Crystal & Case & Functional & Average distance between the defect Na atom and 6 neighboring O atoms [angstrom] \\
\hline
bixbyite In$_{2}$O$_{3}$ & Na$_\text{In}$, S$_{6}$-symmetric defect with net charge -2 & RPBE at r²SCAN's lattice & 2.308 \\